First-principles data

Compound, Symmetry, System, Functional, Remark, Result
Al5AsPSb3(100) surface, "Imm2, #44", 8.4 Å film, HSE, -, calculated VBM–CBM gap 1.2 eV
Mo8NbW3(010) surface, "Cmmm, #65", 4.7 Å film, r²SCAN, -, calculated VBM–CBM gap 0.0 eV
AuCuMg3PdY3, "P3, #143", "neutral vacancy on the Y sublattice (V_Y), 27-atom cell", GGA-PBEsol, "doubtful: the average over energy may be far from the value at the Fermi level itself, and can even change the other way", density of states N(E) averaged over approximately EF ± 0.4 eV 0.742 states/eV per atom
CoRuTa, "P6_3/mmc, #194", "neutral vacancy on the Ta sublattice (V_Ta), 36-atom cell, from the pure elements", AM05, doubtful: it includes the strain energy of another functional's geometry, ΔEf 3.4 eV
gadolinium vanadate (GdVO4), "I4_1/amd, #141", "(100) face, 3.6 Å film", HSE12s, -, conduction band minimum below the vacuum level 3.2 eV
Zr6PtPd, I4/mmm, "(100) surface, 4.7 Å film", HSE, -, vacuum work function 3.8 eV
CoIr2Mo, "I4/mmm, #139", -, GGA-PBEsol, without LO-TO splitting, maximum zone-center phonon frequency (no LO-TO splitting) 234 cm⁻¹
Y2Ni4GeSb3, C222, "Mn substituting for Ni (site 2 of 3), 1 in 12", HSE, -, density of states N(E) averaged over approximately EF ± 0.4 eV 0.331 states/eV per atom; spin polarization near the Fermi level -0.82 %; net spin magnetisation per cell 4.617 μB; maximum local spin moment 4.217 μB